{"compound": "Nb₄SbAsBi₂", "space_group": "Pc", "method": "PET-OMat-S (machine-learned potential)", "shear modulus (Hill average) [GPa]": 51.49, "Young's modulus (Hill average) [GPa]": 135.4}
{"compound": "YAsSe₂Te", "system": "sheet", "method": "DFT-HSE06", "calculated band gap [eV]": 1.6}
{"compound": "InGaSeTe", "system": "sheet, biaxial strain ε_∥ = +2.4%", "method": "PBE0@PBE", "calculated band gap [eV]": 1.9}
{"compound": "Ti₃Pd₃GeSi₂", "space_group": "P6̄2m", "method": "PET-OMat-S (machine-learned potential)", "bulk modulus [GPa]": 155}
{"compound": "VCoSi", "space_group": "F-43m", "system": "+2% biaxial strain in the (001) plane", "method": "DFT-r2SCAN", "density [g/cm³]": 5.735, "mean distance to the nearest neighbour [Å]": 2.350, "shortest distance from Si to its first shell of neighbours [Å]": 2.350, "longest distance from Si to its first shell of neighbours [Å]": 2.350, "strain normal to the (001) plane [%]": -1.425}
{"compound": "CaNiCr₃O₈", "space_group": "R3̄m", "method": "DFT-r2SCAN", "largest spin moment on one atom [μB]": 2.280}
{"compound": "AlNO₄", "space_group": "P3₁21", "system": "shear strain of +4.5% between the [0001] and [11̄00] directions", "method": "GLLB-SC", "electron effective mass [m_e]": 0.66}
{"compound": "Mo6PbS8", "space_group": "R-3", "system": "-1.5% biaxial strain in the (0001) plane", "method": "DFT (LDA)", "calculated band gap [eV]": 0.0}